Calculated properties

| Crystal | Case | Method | Remark | Result |
|---|---|---|---|---|
| amorphous InGaZnO4 (a-InGaZnO4) | Ga atom (bonded to 4 O and 1 H; to 4 O without the defect; 1.75 Å from the defect) at an O vacancy holding two H (charge 0; as two H on metals; the missing O was bonded to 2 Ga and 1 Zn; nearest metals Ga at 1.9 Å, Zn at 2.1 Å, Ga at 2.5 Å, Ga at 3.1 Å and Zn at 3.4 Å) | r²SCAN | such values missed their lab check; a learned potential made the glass; the sign means little, as η is near 1 | quadrupole coupling C_Q of ⁷¹Ga 17.6 MHz; field-gradient asymmetry η 0.97 |
| amorphous SiO2 with 4.1×10¹⁴ OH/cm² | reaction O-[C5H15N2Si]* + MoO2Cl2 → O-MoOCl2(O[C5H15N2Si])* at a full inhibitor layer of tris(dimethylamino)(methyl)silane (bound by SiMe(NMe2)3 + H* → SiC5H15N2* + C2H7N; 1.4 per nm²), 1.45 nm² of surface per supercell | r²SCAN+rVV10 | not checked against measurements; one patch of a glass that a learned potential made; other bonds change too; the slab has a lower form | reaction energy (from the separated reactants to the adsorbed products) -0.97 eV |
| vacuum-separated HfO2 (100) slab containing 6 cation planes and constructed from the non-centrosymmetric orthorhombic structure (space group Pca2_1) | polar axis along c, 4 H2O adsorbed on each surface per 25 Å² cell | LDA on r²SCAN+rVV10 geometries | the same calculation in r2SCAN+rVV10 missed its lab check | surface energy (mean of both faces, relative to the crystal and free H2O at 0 K) -1.80 J/m2; energy change from the bare film (per H2O taken up, negative if favorable) -1.465 eV |
| clean Ru(0001) surface | S atom (bonded to 2 H, and to 2 Ru of the surface) of intact adsorbed H2S, adsorption density 0.99 nm⁻² | r²SCAN+rVV10 | at best metastable, as a reacted form is lower | bond length S-H 1.36 Å; bond length S-Ru (to the surface) 2.32 Å; height above the adsorbate-free surface's top heavy atom 1.9 Å |